Computed values

Bi incorporated on the Al sublattice in alpha-Al2O3 (charge +1, spin 1/2, about C3 symmetry, nucleus: Al with 6 O at 1.84 to 1.98 Å, 3.23 Å from the atom with the most spin, mean of 3 alike) was studied in PBEsol on HSE06 geometries (remark: the isotropic part lacks core polarization), where its isotropic component of the aluminum-27 hyperfine interaction equals -3.99 MHz and its ²⁷Al anisotropic hyperfine constant b (A∥ = a + 2b) equals 0.43 MHz.

The Zr-Hf pair (Zr_{Al}–Hf_{Al}) in wurtzite AlN [P6_3mc] (charge -1, spin 1/2, about Cs symmetry, nucleus: Al with 4 N at 1.83 to 1.90 Å, 3.22 Å from the atom with the most spin, mean of 2 alike) was studied in PBEsol on HSE06 geometries (remark: the isotropic part lacks core polarization), where its isotropic component of the aluminum-27 hyperfine interaction equals 22.3 MHz and its ²⁷Al anisotropic hyperfine constant b (A∥ = a + 2b) equals 1.26 MHz.